Computed values

crystal & symmetry & case & functional & strain energy (at 12% compressive strain) [meV/atom] & strain energy (at 14% compressive strain) [meV/atom] & strain energy (at 16% compressive strain) [meV/atom] & strain energy (at 18% compressive strain) [meV/atom] & strain energy (at 20% compressive strain) [meV/atom] & strain energy (at 22% compressive strain) [meV/atom] \\
\hline
aluminum(III) oxide & No. 167 & α-Al2O3 structure type, compressed along [0001] under uniaxial stress conditions & r²SCAN & 188.8 & 259.7 & 342.8 & 438.6 & 547.7 & 670.6 \\